[r2SCAN+D3(BJ)] Ti2PS2 (space group R-3m, No. 166), freestanding sheet, layer number N = 1: vacuum work function = 5.69 eV